Calculated properties

At the PBEsol level, an yttrium-on-lanthanum substitution (YLa) in tetragonal Al6IrLa (P4/mmm) (site fraction 1/4) shows an electronic density of states near the Fermi level (within about 0.4 eV) of 0.325 states/eV per atom.
According to r2SCAN+SOC, neutral antisite tungsten on the tantalum sublattice (WTa) in tetragonal Mo5W2Ta (I4/mmm) (32-site supercell) has an electronic density of states near the Fermi level (within about 0.4 eV) of 0.457 states/eV per atom.
At the LDA level, cubic PtScRa2O6 (Fm-3m) shows an electronic density of states near the Fermi level (within about 0.4 eV) of 0.545 states/eV per atom.
According to HSE06+D3(BJ), the neutral platinum vacancy (VPt) (site 3 of 3) in trigonal Pt3HfSe5Te3 (P3m1) (36-site supercell) has an electronic density of states near the Fermi level (within about 0.4 eV) of 0.259 states/eV per atom.
According to PBEsol, a neutral Pd-on-Ag antisite in ScPd2Ag (P4/mmm) (32-atom cell) has an electronic density of states near the Fermi level (within about 0.4 eV) of 0.123 states/eV per atom.
According to r2SCAN+D3(BJ)-ATM, neutral antisite zirconium on the titanium sublattice (ZrTi) (site 2 of 3) in monoclinic ordered Zr0.625Ti0.375N (P2/m) (32-site supercell) has an electronic density of states near the Fermi level (within about 0.4 eV) of 0.359 states/eV per atom.
At the r2SCAN+rVV10 level, tetragonal SnInAg14 (P4/mmm) shows an electronic density of states near the Fermi level (within about 0.4 eV) of 0.273 states/eV per atom.
According to rVV10, Te substituting for Se (site 2 of 5) in Nb2Mo2S3Se5 (P3m1) (1 in 15) has an electronic density of states near the Fermi level (within about 0.4 eV) of 0.468 states/eV per atom.
According to HSE06, orthorhombic TiPt4Si3 (Cmm2) (remark: doubtful: the cells may differ in a second way, such as a distortion that only some of them made, so their differences needn't come from the stated change) has an electronic density of states near the Fermi level (within about 0.4 eV) of 0.203 states/eV per atom.
According to HSE06, the neutral cobalt vacancy (VCo) in orthorhombic CoTi (Pnma) (32-site supercell) has an electronic density of states near the Fermi level (within about 0.4 eV) of 0.585 states/eV per atom.
At the LDA (VWN) level, Os substituting for Ru (site 1 of 3) in Sc6Ru5Fe (C2/m) (1 in 10) shows an electronic density of states near the Fermi level (within about 0.4 eV) of 0.962 states/eV per atom, a degree of spin polarisation around EF of -31.69 %, a total magnetic moment per cell of 4.518 Bohr magnetons and a largest on-site spin moment of 2.110 Bohr magnetons.
According to r2SCAN+rVV10, tetragonal Al2GaCr (I4/mmm) has an electronic density of states near the Fermi level (within about 0.4 eV) of 0.267 states/eV per atom and a largest on-site spin moment of 2.795 Bohr magnetons.
At the HSE06 level, a mercury-on-gallium substitution (HgGa) in L12 GaFe3 (Pm-3m) (site fraction 1/8) shows an electronic density of states near the Fermi level (within about 0.4 eV) of 0.453 states/eV per atom, a degree of spin polarisation around EF of -40.49 %, a total magnetic moment per cell of 69.67 Bohr magnetons and a largest on-site spin moment of 3.123 Bohr magnetons.
At the GFN1-xTB (tight binding) level, rhombohedral SnGe11 (R3) shows an electronic density of states near the Fermi level (within about 0.4 eV) of 0.106 states/eV per atom.
According to WC, rhombohedral Cr3Ti2Zr2N7 (R3m) has an electronic density of states near the Fermi level (within about 0.4 eV) of 0.414 states/eV per atom, a degree of spin polarisation around EF of 11.18 % and a largest on-site spin moment of 2.326 Bohr magnetons.
At the HSE06 level, the neutral vanadium vacancy (Vac_V) (site 1 of 2) in rhombohedral V2CGe (R3m) (28-site supercell) shows an electronic density of states near the Fermi level (within about 0.4 eV) of 0.397 states/eV per atom.